When orthorhombic F6PdTlZn [Imma, no. 74] is calculated with HSE06 hybrid DFT, the calculated energy gap is 2.69 eV.